DFT results

At the SCAN level, V_{Sn} (q = 0) in SnGe₆C [P3m1] (32-atom cell, μ_i = μ_i(pure element)) (remark: doubtful: it includes the strain energy of another functional's geometry) shows a formation energy of 3.44 eV.

According to PET-OMat-S (machine-learned potential), Hᵢ (q = 0) in HfZrSi₂O₈ [I4̄m2] (36-atom cell, μ_i = μ_i(pure element)) has a formation energy of 0.92 eV.

According to r2SCAN, a neutral Mo vacancy (site 4 of 4) in Mo4STe7 [P3m1] (36-atom cell, from the pure elements) (remark: doubtful: it includes the strain energy of another functional's geometry) has a formation energy of 3.46 eV.

At the r2SCAN level, a neutral S vacancy (site 1 of 4) in HfSnS4 [P3m1] (24-atom cell, from the pure elements) (remark: doubtful: it includes the strain energy of another functional's geometry) shows a formation energy of 1.93 eV.

At the PBEsol level, V_{C} (q = 0) (site 2 of 5) in Ti₂Si₃C₅ [P3m1] (30-atom cell, μ_i = μ_i(pure element)) (remark: doubtful: it includes the strain energy of another functional's geometry) shows a formation energy of 2.49 eV.

At the SevenNet-l3i5 (machine-learned potential) level, Cuᵢ (q = 0) in TiSnS₂Se₂ [P3m1] (24-atom cell, μ_i = μ_i(pure element)) (remark: doubtful: it includes the strain energy of another functional's geometry) shows a formation energy of -0.28 eV.

At the PBEsol level, a neutral Li interstitial in Ba2LaTaO6 [R-3] (30-atom cell, from the pure elements) shows a formation energy of 1.66 eV.

According to AM05, V_{Si} (q = 0) (site 2 of 3) in ordered Si₀.₅Ge₀.₁₂₅Sn₀.₃₇₅ [P2] (32-atom cell, μ_i = μ_i(pure element)) (remark: doubtful: it includes the strain energy of another functional's geometry) has a formation energy of 1.55 eV.